dissociative electron capture by As(OH)₃ in the gas phase giving As(OH)₂ + OH⁻ was studied in r2SCAN-D4//ωB97X-D3(BJ) (remark: not checked against measurements), where its 0 K thermochemical threshold energy equals 2.17 eV.
the reaction Ru(CO)₂(NH₃)(g) + e⁻ → Ru(CO)(NH₃)⁺(g) + CO(g) + 2e⁻ was studied in ωB97M-V//ωB97X-D3(BJ) (remark: not checked against measurements; unsure, as CCSD(T) disagrees; a ground state's spin is unsure), where its 0 K thermochemical threshold energy equals 8.20 eV.
Within PBE0-D3(BJ)//ωB97X-D3(BJ), the reaction TiH₂Cl(g) + e⁻ → TiHCl(g) + H⁻(g) (remark: not checked against measurements) is found to have a 0 K thermochemical threshold energy of 1.82 eV.
the gas-phase dissociative electron attachment e⁻ + ZnHMe → ZnMe⁻ + H was studied in PBE0-D3(BJ)//ωB97X-D3(BJ) (remark: not checked against measurements), where its 0 K thermochemical threshold energy equals 2.48 eV.